Simulation summary

| formula | space group | case | method | remark | result |
|---|---|---|---|---|---|
| Sr2MgSn3 | Cm, monoclinic | - | DFT-r2SCAN | - | D(E) averaged from about 0.2 eV below to about 0.2 eV above E_F 0.201 states/eV per atom; G_VRH 16.86 GPa; isotropic Young's modulus in the Voigt–Reuss–Hill (VRH) scheme 43.86 GPa; ν (Hill average) 0.301; isotropic aggregate V_P 3.433 km/s; speed of sound (shear waves, polycrystal) 1.832 km/s |
| MnIr2Ga4 | R-3m, rhombohedral | - | DFT-r2SCAN | - | D(E) averaged from about 0.2 eV below to about 0.2 eV above E_F 0.259 states/eV per atom; spin polarization around the Fermi energy -25.69 %; G_VRH 57.04 GPa; isotropic Young's modulus in the Voigt–Reuss–Hill (VRH) scheme 153.4 GPa; c11 263.4 GPa; c12 154.4 GPa |
| Ti3Ru2Pt | P4/mmm, tetragonal | - | DFT-PBEsol | - | D(E) averaged from about 0.2 eV below to about 0.2 eV above E_F 0.923 states/eV per atom |
| SrMgZn2Ga2 | P-3m1 | on the lattice of SrMgAg2Ga2 | DFT-HSE06 | - | D(E) averaged from about 0.2 eV below to about 0.2 eV above E_F 0.310 states/eV per atom |
| In2S2Te | R3m | -1.5% uniaxial strain along [0001] | HSE06+D3(BJ) | - | D(E) averaged from about 0.2 eV below to about 0.2 eV above E_F 0.163 states/eV per atom |
| Cd2LaInSi | I4mm, tetragonal | at the lattice parameters of Mg2LaInSi | SCAN | - | D(E) averaged from about 0.2 eV below to about 0.2 eV above E_F 0.548 states/eV per atom |
| Hf2Mn | I4/mmm | - | LDA (VWN) | - | D(E) averaged from about 0.2 eV below to about 0.2 eV above E_F 1.502 states/eV per atom; mean Fermi velocity ⟨v_F⟩ 2.423 10⁵ m/s |
| CeIrAl4Ga2 | P4/mmm, tetragonal | - | rev-vdW-DF2 | doubtful: the run may have ended in a false, metastable or unconverged electronic or spin state | D(E) averaged from about 0.2 eV below to about 0.2 eV above E_F 1.070 states/eV per atom |